DFT results

## F4HgPb (space group Pmc21)
optB86b-vdW results
heat of formation: -2.0 eV atom⁻¹

## FeNi4Al3 (space group Im-3m)
r²SCAN results
average volume per atom: 12 Å3/atom

## BrCl5Pd3 (space group P-1), gap: HSE06, wavelength: 2000, thickness: 500
r2SCAN+rVV10 with independent particles and HSE06's gap, where absorption reaches 1 per μm results
remark: by direct transitions alone, 0.54 eV above the indirect gap
absorption onset (α = 1 μm⁻¹): 2.62 eV

## TaP (space group P-6m2)
GGA-PBE results
average volume per atom: 16 Å3/atom

## Cu2PtTe (space group F-43m), no spin
r²SCAN results
heat of formation: 0.2 eV atom⁻¹

## Cl5Cs2Mn (space group Pnma), double counting: following, kelvin: 600
PBEsol+DMFT at 600 K, paramagnetic results
E_g (DMFT, paramagnetic): 0.8 eV
largest dynamically screened local magnetic moment along a single axis in the paramagnetic phase (DMFT): 4.1 μB
largest equal-time local moment ⟨m_z²⟩^(1/2) from dynamical mean-field theory (DMFT): 4.17 μB

## Bi2Ir (space group Pnnm)
r²SCAN results
shear modulus G: 39 GPa
E: 105 GPa

## CrF6Mn (space group P-1)
r²SCAN results
heat of formation: -2.9 eV atom⁻¹

## CrCsF3 (space group C2/c)
r2SCAN+U results
ρ_calc: 4.10 g/cm³

## B3 BeTe
r²SCAN results
average volume per atom: 23 Å3/atom

## Y2Mn4O7 (space group C2/m), double counting: following, kelvin: 600
PBEsol+DMFT at 600 K, paramagnetic results
E_g (DMFT, paramagnetic): 3.6 eV
largest dynamically screened local magnetic moment along a single axis in the paramagnetic phase (DMFT): 4.8 μB
largest equal-time local moment ⟨m_z²⟩^(1/2) from dynamical mean-field theory (DMFT): 4.86 μB

## Na2O6TcW (space group P21/m)
r²SCAN results
heat of formation: -2.1 eV atom⁻¹

## K5Na3S4 (space group I-42m)
DD-r2SCANH results
theoretical band gap: 4.8 eV

## Cd2F (space group P-3m1)
HSE results
average volume per atom: 18 Å3/atom

## Sr2MnZn2As2O2 (space group I4/mmm)
r²SCAN results
ρ_calc: 5.67 g/cm³
E_compound − E_competing phases: 4 meV/atom
cohesive energy of the solid: 3.92 eV atom⁻¹
electronic DOS g(E_F): 0.06 per eV per atom

## AlTiTaO6 (space group P42nm)
r2SCAN+U results
heat of formation: -3.3 eV atom⁻¹

## MnNi3P (space group P4/nmm)
r2SCAN+rVV10 results
average volume per atom: 11 Å3/atom

## Al3NiRh2 (space group P4/mmm)
r²SCAN results
magnetization M: 0.0 μB per atom

## Lu4O9Sr2Zn (space group C2/m)
r²SCAN results
average volume per atom: 14 Å3/atom

## AgLaO2 (space group R-3m)
r²SCAN results
average volume per atom: 19 Å3/atom

## Be15Cu2Sc2 (space group R-3m)
r²SCAN results
magnetization M: 0.0 μB per atom

## Ga4Mn8Y (space group I-4m2)
r²SCAN results
ρ_calc: 6.47 g/cm³
cohesive energy of the solid: 3.36 eV atom⁻¹
electronic DOS g(E_F): 1.02 per eV per atom

## NiGaF6 (space group R-3)
r2SCAN+U results
magnetization M: 0.0 μB per atom

## Cu(NO3)2 (space group P21/c)
constrained RPA (on PBEsol's bands without spin) results
constrained-RPA on-site interaction U for the frontier d manifold: 3.8 eV
U/W (cRPA, frontier d bands): 3.07
interionic electron-transfer cost normalised to the hopping-induced spread of the orbitals: 3.20

## GeK2Li2S4 (space group C222)
HSE results
magnetization M: 0.0 μB per atom

## AlB6CuTi2 (space group Pmmm), no spin
r²SCAN results
shear modulus G: 166 GPa
E: 397 GPa

## As2FeLiO7 (space group C2)
r2SCAN+U results
ρ_calc: 4.19 g/cm³
E_compound − E_competing phases: -17 meV/atom

## GeIrZn (space group P4/nmm)
r²SCAN results
heat of formation: -0.3 eV atom⁻¹

## Cr3O8 (space group P-1)
r²SCAN results
heat of formation: -1.8 eV atom⁻¹

## O3PbV (space group P4mm)
r²SCAN results
theoretical minimum vertical gap between the valence and conduction bands: 1.33 eV

## RaSrTh2O6 (space group P21/m)
r²SCAN results
heat of formation: -3.6 eV atom⁻¹

## AcBrO (space group P4/nmm)
HSE results
theoretical band gap: 5.4 eV